Simulation summary

CsTl2AgBr4 (Cmcm) | r2SCAN+rVV10 | nearest-neighbour Ag–Br distance 2.69 Å | nearest-neighbour Tl–Br distance 3.20 Å | nearest-neighbour Cs–Br distance 3.60 Å
monoclinic Sc₆GeAs₃P₂ (C2/m) | r²SCAN | 3d orbital population per Sc atom (occupied states) 1.8 | 4s orbital population per Ge atom (occupied states) 1.5 | occupied Ge 4s band center relative to the Fermi level -7.92 eV | 4p orbital population per Ge atom (occupied states) 3.2 | occupied Ge 4p band center relative to the Fermi level -1.42 eV | 4s orbital population per As atom (occupied states) 1.6
La2Pd2Ag3 (C2/m) | r²SCAN | unsigned quadrupole coupling constant (QCC) of Pd 232 MHz | highest ν_NQR(Pd) 64.7 MHz
SnF4 (I4/mmm) | r2SCAN with spin–orbit coupling | energy separation of the spin-split valence bands 0.00 meV | spin-splitting parameter α of the valence band 0.00 eV Å | conduction band spin-splitting energy 0.00 meV | conduction-band spin-splitting coefficient α 0.00 eV Å
monoclinic Sc₅Ru₂ (C2/c) | r²SCAN | N(EF) 0.83 per eV per atom
tetragonal Ba₂AgIn₃Al₄ (P4̄m2) | r²SCAN | average interband ε₂ between 800 and 2500 nm 27
monoclinic RbLiPaTe₄ (P2₁/m) | r2SCAN+rVV10 | magnetic moment per atom 0.00 μB per atom
orthorhombic Mg₁₄CoFeO₁₆ (Pmmm) | r2SCAN+U | electric field gradient (EFG) Vzz at cobalt nuclei 10.8 ×10²¹ V/m² | asymmetry parameter η of the Co EFG tensor 0.27 | unsigned quadrupole coupling constant (QCC) of Co 110 MHz | highest ν_NQR(Co) 23.3 MHz | electric field gradient (EFG) Vzz at iron nuclei 19.0 ×10²¹ V/m² | asymmetry parameter η of the Fe EFG tensor 0.02
tetragonal PdCu₁₂Au₃ (P4/mmm) | r²SCAN (remark: metallic, and in good metals electrons carry most of the heat) | ratio of bulk modulus to shear modulus 2.85 | longitudinal sound velocity 4.52 km/s | transverse acoustic velocity 2.21 km/s | Debye velocity 2.48 km/s | T_Debye 315 K | amorphous limit of the lattice thermal conductivity 0.91 W/m-K
cubic Sc₄MgNi (F4̄3m) | r²SCAN | mean Bader charge on scandium atoms 1.00 e | mean Bader charge on magnesium atoms -0.62 e | mean Bader charge on nickel atoms -2.81 e
tetragonal LaY₂Ga (P4/mmm) | r²SCAN | electric field gradient (EFG) Vzz at lanthanum nuclei -1.32 ×10²¹ V/m² | asymmetry parameter η of the La EFG tensor 0.00 | unsigned quadrupole coupling constant (QCC) of La 6.57 MHz | highest ν_NQR(La) 1.41 MHz | electric field gradient (EFG) Vzz at yttrium nuclei 3.05 ×10²¹ V/m² | asymmetry parameter η of the Y EFG tensor 0.00
cubic MgNbFe₄ (F4̄3m) | r²SCAN | reflectance at 450 nm 54 % | reflectance at 550 nm 59 % | reflectance at 633 nm 56 % | reflectance at 650 nm 55 %
BaAg2F8 (I-4) | r²SCAN | average electron effective mass 15.00 m₀
monoclinic Y₆CoS₅ (C2/m) | r²SCAN | volume 21.7 Å³/atom
cubic WMo₃ (Fm3̄m) | r²SCAN | bulk elastic modulus 285 GPa
triclinic C₁₁H₁₆N₃O₈P (P1̄) | r2SCAN with spin–orbit coupling | energy separation of the spin-split valence bands 0.00 meV | spin-splitting parameter α of the valence band 0.00 eV Å | conduction band spin-splitting energy 0.00 meV | conduction-band spin-splitting coefficient α 0.00 eV Å
tetragonal Sr₄Mn₃O₁₀ (I4/mmm) | r2SCAN+U | mean Bader charge on strontium atoms 1.61 e | mean Bader charge on manganese atoms 2.01 e | mean Bader charge on oxygen atoms -1.25 e
orthorhombic Y₂CuSi₃ (Imm2) | r²SCAN | volume-specific absorption cross-section σ_abs/V of a small sphere in H₂O (400–700 nm) 15 μm²/μm³ | volume-specific absorption cross-section σ_abs/V of a small sphere in H₂O (700–1350 nm) 5.3 μm²/μm³
La12ZnSn3 (P4/mmm) | r²SCAN | shear modulus G 20.7 GPa | modulus of elasticity 53.1 GPa | Poisson coefficient 0.28 | theoretical density 6.82 g/cc | bulk modulus 40.8 GPa | universal elastic anisotropy index 0.29
monoclinic Na₂PbNpBr₈ (P2/m) | r2SCAN+U | theoretical minimum direct band gap 0.94 eV | theoretical band gap with SOC 0.90 eV
monoclinic Rb₂BiPuS₄ (P2/m) | r2SCAN+rVV10 | formation enthalpy -1.45 eV per atom
tetragonal Na₅At₄Cl (I4/mmm) | r2SCAN+rVV10 | me* in the ab plane 0.24 m₀ | conduction-band effective mass along c 0.25 m₀
triclinic C₄H₁₄N₂O₁₀S₂V (P1̄) | r2SCAN+U+rVV10 | hole mass along the a-axis 4.0 m₀
monoclinic RuSbO₄ (P2₁/c) | r²SCAN | 2p orbital population per O atom (occupied states) 5.0 | occupied O 2p band centre relative to the VBM -5.29 eV
orthorhombic RbYMnSe₃ (Cmcm) | r2SCAN+rVV10 | electric field gradient (EFG) Vzz at rubidium nuclei 1.45 ×10²¹ V/m² | asymmetry parameter η of the Rb EFG tensor 0.36 | unsigned quadrupole coupling constant (QCC) of Rb 4.67 MHz | highest ν_NQR(Rb) 2.38 MHz | electric field gradient (EFG) Vzz at yttrium nuclei 3.51 ×10²¹ V/m² | asymmetry parameter η of the Y EFG tensor 0.38
cubic LiIrIn₂ (Fm3̄m) | r²SCAN | color coordinate L* 70 | CIELAB a* 1 | colour coordinate b* 3 | C* 3
PdC10N2H8Br2Cl2 (P-1) | HSE | theoretical minimum direct band gap 4.18 eV | theoretical band gap with SOC 4.08 eV
monoclinic Na₃Ca₂ZrO₆ (C2/m) | r²SCAN | magnetic moment per atom 0.08 μB per atom
rhombohedral FrBi(SO₄)₂ (R3̄) | r2SCAN shifted to the HSE06 gap | refractive index in the long-wavelength limit 1.70 | ε∞ 2.90 | optical constant n at 589 nm 1.73 | optical birefringence (λ → ∞) 0.011 | birefringence value (Δn) at λ = 589 nm 0.012 | constringence 42
orthorhombic Zr₂CoAs (Amm2) | r²SCAN | electric field gradient (EFG) Vzz at cobalt nuclei -1.59 ×10²¹ V/m² | asymmetry parameter η of the Co EFG tensor 0.61 | unsigned quadrupole coupling constant (QCC) of Co 16.1 MHz | highest ν_NQR(Co) 3.32 MHz | electric field gradient (EFG) Vzz at arsenic nuclei -3.00 ×10²¹ V/m² | asymmetry parameter η of the As EFG tensor 0.65
orthorhombic Cr₂RhPuO₈ (Cmmm) | HSE | theoretical minimum direct band gap 1.05 eV
Y8Zn2S (C2/m) | r²SCAN | electron count per formula unit in the interstitial region 0.07